{"compound": "NiCo2O6", "space_group": "C2/m", "method": "r²SCAN+U+rVV10", "E_f [eV per atom]": -0.8}
{"compound": "Ti2MnCo", "space_group": "P4/mmm", "method": "DFT (r2SCAN)", "Fermi-level density of states [per eV per atom]": 0.41}
{"compound": "Ba14SrCa", "space_group": "P4/mmm", "method": "DFT (r2SCAN)", "mean atomic volume [A^3/atom]": 65}
{"compound": "Tl4TiS4", "space_group": "P21/c", "method": "r²SCAN+rVV10", "average Bader charge of Tl [e]": 0.58, "average Bader charge of Ti [e]": 1.77, "average Bader charge of S [e]": -1.02}
{"compound": "K3Ca2UTe6", "space_group": "C2/m", "method": "r²SCAN+rVV10", "electron density-of-states effective mass [mₑ]": 7.1, "effective DOS Nc (T = 300 K) [per cm³]": 4.8e+20, "gap to the next-higher conduction band in the same spin channel [eV]": 0.00, "effective mass (holes) [mₑ]": 3.9, "density-of-states mass md* for holes [mₑ]": 6.8, "hole effective density of states (Nv) at 300 K [per cm³]": 4.5e+20}
{"compound": "Sc3Se", "space_group": "Pnma", "method": "DFT (r2SCAN)", "plasma energy [eV]": 0.79, "square root of the mean-square Fermi velocity [×10⁵ m/s]": 1.43, "ρλ [×10⁻¹⁶ Ω m²]": 124, "minimum plasma energy ħω_p [eV]": 0.54, "largest intraband plasma frequency [eV]": 0.92, "ρλ along the most favorable axis [×10⁻¹⁶ Ω m²]": 95.5}
{"compound": "Sr3In9Ga2", "space_group": "Immm", "method": "DFT (r2SCAN)", "E_f [eV per atom]": -0.4}
{"compound": "Li2CeSnBr8", "space_group": "P-1", "method": "r²SCAN+rVV10", "average QTAIM atomic volume of Li [Å³]": 3.9, "average QTAIM atomic volume of Ce [Å³]": 19.0, "average QTAIM atomic volume of Sn [Å³]": 22.8, "average QTAIM atomic volume of Br [Å³]": 40.2}
{"compound": "Cs2Y2Bi2S", "space_group": "I4/mmm", "method": "r²SCAN+rVV10", "normalized first moment of the occupied Bi 6p projected density of states about EF [eV]": -1.40, "occupation n_3p per S atom": 4.7, "normalized first moment of the occupied S 3p projected density of states about EF [eV]": -4.42}
{"compound": "K2PaNpSe4", "space_group": "P2/m", "method": "r²SCAN+rVV10", "magnetic moment per atom [μ_B/atom]": 0.8}
{"compound": "LaAg4Zn2", "space_group": "I4/mmm", "method": "DFT (r2SCAN)", "reflectance dip wavelength [nm]": 680, "reflectance at the dip [%]": 62}
{"compound": "CuBr2·4H2O", "space_group": "P21/c", "method": "r²SCAN+U+rVV10", "average Bader charge of Cu [e]": 1.05, "average Bader charge of O [e]": -1.25, "average Bader charge of H [e]": 0.64, "average Bader charge of Br [e]": -0.59}
{"compound": "RbPSeS2", "space_group": "Immm", "method": "r²SCAN+rVV10", "energy above the ground-state hull [meV/atom]": 7, "cohesive energy [eV per atom]": 3.40, "theoretical density [g/cm^3]": 3.12}
{"compound": "Ba4AgAu3", "space_group": "Pmm2", "method": "DFT (r2SCAN)", "bulk modulus B0 [GPa]": 30}
{"compound": "SnBS3", "space_group": "P21/c", "method": "r²SCAN+rVV10", "energy above the ground-state hull [meV/atom]": 114, "cohesive energy [eV per atom]": 4.20, "theoretical density [g/cm^3]": 3.58, "formation energy E_f calculated with spin–orbit coupling (SOC) [eV per atom]": -0.395}
{"compound": "CsV(SO4)2", "space_group": "P-3", "method": "r²SCAN+U shifted to the HSE06 gap", "no(589 nm)": 1.67, "index of refraction along c at a wavelength of 589 nm": 1.66}